Simulation summary

RPBE//r2SCAN+rVV10 gives the ligand transfer F* + B(NMe2)3 → NMe2* + BF(NMe2)2, which hands NMe2 to a top Zn atom (originally bonded to 4 F and 1 O) on fluorinated wurtzite ZnO(10-10), with 11.9 F per nm² (1.34 nm² cell) (remark: r2SCAN+rVV10 missed its lab check on barriers; other bonds change too; the path was followed in a higher electronic state; the product has a lower form; the surface is metastable, as it has a lower form) a highest overall barrier between any state and a later state, with the desorption step counted of 2.01 eV.
r2SCAN+rVV10 on rescaled rev-vdW-DF2 geometries predicts that C migration toward the surface in a ferromagnetic Co(0001) slab (2.1 C atoms/nm², from the most stable subsurface site within 2.15 Å of the surface to the most stable surface site) (remark: the same calculation in rev-vdW-DF2 missed its lab check) has a ZPE-uncorrected overall barrier of 1.25 eV.
RPBE on rescaled rev-vdW-DF2 geometries predicts that outward diffusion of H at the Mo(110) surface (the most weakly bound atom of an adsorbed layer of 10.7 H atoms/nm² (6 per cell), with the others left on the surface, from its most stable site up to 2.15 Å deep to that on the surface) (remark: not checked against measurements; the saddle leads to a state with another adatom moved) has a ZPE-uncorrected overall barrier of 0.02 eV.
RPBE//r2SCAN+rVV10 predicts that the etch step (*O)3SiCl + HCl(g) + H2O(g) → (*O)2SiCl2 + *OH + H2O(g) (HCl breaking the Si-O back bond, with H2O as the proton's relay) on α-cristobalite SiO2(101) with 4.9 Cl per nm² (1.63 nm² cell) (remark: r2SCAN+rVV10 missed its lab check on barriers; a better way to the gas may need less) has a maximum energy increase from any state to any later state along the reaction path, counting desorption of 2.12 eV.
r2SCAN+rVV10 on rescaled rev-vdW-DF2 geometries predicts that inward diffusion of hydrogen at the Al-terminated (110) face of γ-TiAl (indices of the four-atom cell, the most weakly bound atom of an adsorbed layer of 10.2 H atoms/nm² (7 per cell), with the others left on the surface, from its most stable site on the surface to that up to 2.15 Å deep) (remark: not checked against measurements; the slab may have a lower magnetic state) has a ZPE-uncorrected overall barrier of 1.03 eV.
rev-vdW-DF2 predicts that outdiffusion of atomic hydrogen at the aluminum/ruthenium-terminated RuAl(110) surface (H coverage 10.5 nm⁻² (8 per cell), least strongly bound atom, lowest-energy site at depth 2.15–4.3 Å → lowest-energy subsurface site at depth ≤ 2.15 Å, others stay on the surface) (remark: not checked against measurements) has a ZPE-uncorrected overall barrier of 0.20 eV, a ZPE correction to the activation energy of -0.06 eV and a rate prefactor ν at 300 °C of 1.1e+13 s⁻¹.
rev-vdW-DF2//r2SCAN+rVV10 gives the ligand transfer F* + HCl → Cl* + HF, which hands Cl to a top Al atom (originally bonded to 2 O and 2 F) on fluorinated α-Al2O3(0001), θ(F) = 10.2 nm⁻² (cell area 1.37 nm²) (remark: r2SCAN+rVV10 missed its lab check on barriers; a more strongly bound state lies off this path; no saddle was found; the starting site has a lower form) a highest overall barrier between any state and a later state, with the desorption step counted of 0.54 eV.
HSE06-D3(BJ)//r2SCAN+rVV10 gives the ligand transfer F* + TiCl4 → Cl* + TiFCl3, which hands Cl to a top Ga atom (originally bonded to 6 F) on sixfold-coordinated site on GaF3(01-12) (cell area 2.01 nm²) (remark: r2SCAN+rVV10 missed its lab check on barriers; a higher saddle may lie on the way; a more strongly bound state lies off this path; the saddle covers only part of the step; the saddle may be that of another motion) a highest overall barrier between any state and a later state, with the desorption step counted of 1.20 eV.
rev-vdW-DF2//r2SCAN+rVV10 predicts that the etch step (*Ge)SiCl3 + H(g) → *Ge• + SiHCl3(g) (H• breaking the last Si-Ge back bond, from the Si side) on H-terminated Ge(111) with one H per top-layer Ge atom (cell area 1.25 nm²) (remark: r2SCAN+rVV10 missed its lab check on barriers; no saddle was found; semilocal DFT tends to lower or remove radicals' barriers) has a highest overall barrier between any state and a later state, with the desorption step counted of 0.28 eV.
r2SCAN+rVV10 on rescaled rev-vdW-DF2 geometries gives S migration (inward) at PtSi(011) (Si termination) (b < a < c convention, S at 1.3 atoms/nm², from its ground-state adsorption site into its ground-state site within 2.37 Å) (remark: not checked against measurements; the saddle leads to a state with a displaced host atom) a ZPE-uncorrected overall barrier of 4.42 eV.
r2SCAN+rVV10 on rescaled rev-vdW-DF2 geometries gives B in-diffusion at the ferromagnetic Ni(111) surface (B coverage 2.1 atoms/nm², from the most stable surface site to the most stable subsurface site up to 2.15 Å deep) (remark: not checked against measurements) a ZPE-uncorrected overall barrier of 1.13 eV.
rev-vdW-DF2 predicts that inward diffusion of O at the Pd(111) surface (the most weakly bound atom of an adsorbed layer of 5.0 O atoms/nm² (3 per cell), with the others left on the surface, from its most stable site on the surface to that up to 2.15 Å deep) (remark: not checked against measurements) has a ZPE-uncorrected overall barrier of 1.20 eV, a ZPE correction to the activation energy of 0.01 eV and a rate prefactor ν at 300 °C of 4.6e+12 s⁻¹.
RPBE on rescaled rev-vdW-DF2 geometries predicts that inward diffusion of S at the Al/Co-terminated CoAl(110) surface (1.5 S atoms/nm², from its most stable site on the surface to that 2.15 to 4.3 Å deep) (remark: not checked against measurements; the saddle leads to a state with a displaced host atom) has a ZPE-uncorrected overall barrier of 7.57 eV.
rev-vdW-DF2 predicts that C migration (inward) at Al3Ti(110) (Al termination) (C coverage 1.4 atoms/nm², from the most stable surface site to the most stable subsurface site up to 2.15 Å deep) (remark: not checked against measurements) has a ZPE-uncorrected overall barrier of 0.45 eV and a ZPE correction to the activation energy of -0.02 eV.
r2SCAN+rVV10 on rescaled rev-vdW-DF2 geometries gives outward diffusion of H at the Si-terminated ZrSi2(021) surface (axes c < a < b, the most weakly bound atom of an adsorbed layer of 9.8 H atoms/nm² (6 per cell), with the others left on the surface, from its most stable site 2.58 to 5.16 Å deep to that up to 2.58 Å deep) (remark: not checked against measurements) a ZPE-uncorrected overall barrier of 0.30 eV.
RPBE//r2SCAN+rVV10 predicts that the ligand transfer F* + Hacac → acac* + HF, which hands acac to a top Al atom (originally bonded to 3 N and 3 F) on AlN(0001), with three F for every four top Al atoms (1.33 nm² cell) (remark: r2SCAN+rVV10 missed its lab check on barriers; a bond has opened before the start, over an unknown barrier; other bonds change too; the barrier may be largely the molecule's release from another site; the polar slab has an unscreened field; the product has a lower form) has a highest overall barrier between any state and a later state, with the desorption step counted of 1.16 eV.
HSE06-D3(BJ)//r2SCAN+rVV10 gives the reaction O-H* + O-Ti(OiPr)3* → (O)2Ti(OiPr)2* + iPrOH (later ligand exchange; following O-H* + Ti(OiPr)4 → O-Ti(OiPr)3* + iPrOH; the grafted Ti is bonded to two O and one OH of the surface) on hydroxylated monoclinic HfO2(001), with 7.6 bridging OH per nm² (1.06 nm² cell) (remark: r2SCAN+rVV10 missed its lab check on barriers; the path ends above the lowest product, and the step's own rise may be far lower) an overall barrier height including desorption, max(E_j − E_i) over all states i and later states j of 1.62 eV.
ωB97M-V//r2SCAN+rVV10 predicts that the reaction OH* + HCOOH → O2CH* + H2O (surface group's replacement) on β-phase Ga2O3(010) surface after hydroxylation, with areal densities of 5.8 nm⁻² for terminal OH and 5.8 nm⁻² for bridging OH (surface supercell of 1.37 nm²) (remark: not checked against measurements; no saddle was found; the barrier from the intact adsorbed state is unknown) has an energetic span δE, max(E_j − E_i) with state j after state i, desorption included of 0.60 eV.
RPBE on rescaled rev-vdW-DF2 geometries gives outward diffusion of F at the Ru(10-10) surface (1.4 F atoms/nm², from its most stable site 2.15 to 4.3 Å deep to that up to 2.15 Å deep) (remark: not checked against measurements) a ZPE-uncorrected overall barrier of 0.82 eV.
ωB97M-V//r2SCAN+rVV10 predicts that the ligand transfer F* + SiHCl(CH3)2 → H* + SiFCl(CH3)2, which hands H to a top Zr atom (originally bonded to 5 F and 3 O) on fluorinated m-ZrO2(-111), F areal density 18.0 × 10¹⁴ cm⁻² (cell area 1.33 nm²) (remark: r2SCAN+rVV10 missed its lab check on barriers; the product has a lower form; the starting site has a lower form; the surface is metastable, as it has a lower form) has a highest overall barrier between any state and a later state, with the desorption step counted of 1.37 eV.
RPBE on rescaled rev-vdW-DF2 geometries gives outward diffusion of hydrogen at the Mo/Si-terminated tetragonal MoSi2(110) surface (H areal density 1.9 nm⁻², from the energetically preferred site 2.15–4.3 Å below the surface to that in the top 2.15 Å) (remark: not checked against measurements) a ZPE-uncorrected overall barrier of 0.45 eV.
HSE06-D3(BJ)//r2SCAN+rVV10 gives the etch step (*C)3Si• + Br2(g) → (*C)3SiBr + Br(g) (the dangling bond taking Br from Br2) on SiC (4H polytype, (0001) surface, each top Si singly H-terminated) (in-plane cell area of 0.98 nm²) (remark: this method missed its lab check on barriers; no saddle was found; on the hexagonally stacked one of this polytype's two terraces; semilocal DFT tends to lower or remove radicals' barriers) a maximum energy increase from any state to any later state along the reaction path, counting desorption of 0.35 eV.
rev-vdW-DF2//r2SCAN+rVV10 gives the reaction Si-H* + FeCp2 → Si-Fe(C5H5)* + CpH (ligand exchange on a hydrogen-ended surface) on Si(100)-2×1 with both atoms of every dimer capped by a single H (surface supercell of 1.18 nm²) (remark: not checked against measurements; a spin crossing wasn't calculated; its electronic state is in doubt) an energetic span δE, max(E_j − E_i) with state j after state i, desorption included of 2.41 eV.
r2SCAN+rVV10 predicts that the reaction H(g) + H* → H2(g) (abstraction by a radical) at a surface In atom on H-terminated InN(0001) (75% H coverage of the top-layer atoms, lateral cell area 1.30 nm²) (remark: this method missed its lab check on barriers; its electronic state is in doubt; no saddle was found) has an energetic span δE, max(E_j − E_i) with state j after state i, desorption included of 0.16 eV.